| Crystal | Symmetry | Method | Remark | Result |
|---|---|---|---|---|
| C8H12CdN8O4 | P2_1/c, no. 14 | r2SCAN+rVV10 | - | elastic constant (C44) 11.1 GPa; elastic constant (C55) 30.4 GPa; elastic constant (C66) 7.0 GPa; elastic constant (C15) -18.2 GPa; elastic constant (C25) -3.6 GPa; elastic constant (C35) -47.7 GPa |
| Y4Na5Si4O16F | I-4, no. 82 | r2SCAN meta-GGA | - | elastic constant (C11) 182 GPa; elastic constant (C12) 84.4 GPa; elastic constant (C13) 73.6 GPa; elastic constant (C33) 217 GPa; elastic constant (C44) 54.6 GPa; elastic constant (C66) 49.6 GPa |
| Zn7Ag3 | C2/m, no. 12 | r2SCAN meta-GGA | - | elastic constant (C46) 2.9 GPa |
| Fe5NiPt4 | Pmmm | r2SCAN meta-GGA | - | elastic constant (C44) 99.5 GPa; elastic constant (C55) 41.8 GPa; elastic constant (C66) 101 GPa |
| ScCu2O4 | C2/c, no. 15 | r2SCAN meta-GGA | - | elastic constant (C44) 63.5 GPa; elastic constant (C55) 88.4 GPa; elastic constant (C66) 76.7 GPa; elastic constant (C15) -31.2 GPa; elastic constant (C25) -5.3 GPa; elastic constant (C35) 15.2 GPa |
| C12H12CoN10O10S2 | P-1 | r2SCAN+rVV10 | - | elastic constant (C44) 11.7 GPa; elastic constant (C55) 9.3 GPa; elastic constant (C66) 10.1 GPa; elastic constant (C14) 1.7 GPa; elastic constant (C15) -2.9 GPa; elastic constant (C16) -0.3 GPa |
| ZrSe2 | I4/m | r2SCAN+rVV10 | elastically unstable | elastic constant (C16) -10.9 GPa |
| Ta2NbRu | P4/mmm | r2SCAN meta-GGA | - | elastic constant (C11) 351 GPa; elastic constant (C12) 201 GPa; elastic constant (C13) 144 GPa; elastic constant (C33) 410 GPa; elastic constant (C44) 80.6 GPa; elastic constant (C66) 139 GPa |